Computed values

compound & symmetry & case & functional & remark & net spin moment of the cell [μB] & largest spin moment on one atom [μB] \\
\hline
SnSSe & P-3m1, trigonal & P incorporated on the Se sublattice, biaxially strained by -0.8% in the ordered crystal's own (0001) plane, 1 out of 8 & PBE+D3(BJ) & doubtful: the moment doesn't fit the electron count, so bands are partly filled on this k-mesh & 0.778 & 0.202 \\
Hf$_{3}$ZrS$_{5}$Se$_{3}$ & Cm, monoclinic & vanadium incorporated on the Hf sublattice (next to 4 S and 2 Se), on 1 of 6 sublattice sites & r2SCAN+D3(BJ)-ATM & - & 1 & 1.271 \\
Ge$_{3}$SiO$_{8}$ & Cmmm, orthorhombic & N incorporated on the O sublattice (site 3 of 3), on 1 of 16 sublattice sites & PBE & - & 0.999 & 0.560 \\
SiGeO$_{4}$ & P1, triclinic & neutral Si vacancy (site 2 of 2), calculated in a cell of 24 atoms & PBE & - & 4 & 0.821 \\